crystal, method, remark, result
amorphous Nb0.6Si0.4O2.3 on 4H-SiC, dielectric-dependent PBE0, a learned potential made the glass, theoretical Eg (insulator) 6.14 eV
cubic Al(100) with a tetragonal Zr₃Ge(100) overlayer, r2SCAN+rVV10, -, ideal work of separation (W_sep) 3.05 J/m^2; d_min (film–substrate) 2.62 Å; Φ(film) − Φ(substrate) -0.717 eV
Pcca BiGaO3(010) on R-3m Sb2Te2Se(0001), r2SCAN+rVV10 with HSE06 band edges, -, VBM of the film relative to the substrate -0.713 eV; CBM of the film relative to the substrate 2.02 eV
cubic FeRh(110) deposited on tetragonal XeF₂(101), r2SCAN+rVV10 with HSE06 band edges, this method failed a lab check: a barrier's change between two metals on one substrate, φBn 2.96 eV; φBp 0.919 eV
hexagonal Cd(0001) with a hexagonal Zn(0001) overlayer, r2SCAN+rVV10, -, ideal work of separation (W_sep) 0.832 J/m^2; d_min (film–substrate) 2.97 Å; Φ(film) − Φ(substrate) 0.419 eV
P63/mmc BaAgP(10-10) on Pnma GeS(100), r2SCAN+rVV10, -, ideal work of separation (W_sep) 0.516 J/m^2; d_min (film–substrate) 2.67 Å; dipole-induced potential shift at the interface -0.307 eV
tetragonal YSi₂(001) with a cubic Na(100) overlayer, r2SCAN+rVV10, -, ideal work of separation (W_sep) 0.970 J/m^2; d_min (film–substrate) 2.80 Å; Φ(film) − Φ(substrate) -1.85 eV
cubic GeTe(100) with a hexagonal GaS(0001) overlayer, r2SCAN+rVV10, -, ideal work of separation (W_sep) 0.296 J/m^2; d_min (film–substrate) 3.67 Å; dipole-induced potential shift at the interface -0.0207 eV
orthorhombic SrTa₂O₆(100) with a tetragonal AlInP₂(112) [zincblende (110)] overlayer, r2SCAN+rVV10 with HSE06 band edges, -, VBM of the film relative to the substrate 4.12 eV; CBM of the film relative to the substrate 1.51 eV
P63/mmc Ta2AlC(0001) on Pbcn Mo2C(010), r2SCAN+rVV10, -, ideal work of separation (W_sep) 5.38 J/m^2; d_min (film–substrate) 2.16 Å; Φ(film) − Φ(substrate) 0.708 eV
cubic NaCl(100) with a tetragonal GeO₂(100) overlayer, r2SCAN+rVV10, -, ideal work of separation (W_sep) 0.201 J/m^2; d_min (film–substrate) 2.80 Å; dipole-induced potential shift at the interface -0.00897 eV
Tb/ZnSe(110), r2SCAN meta-GGA, -, energy per unit interface area -2.98 J/m^2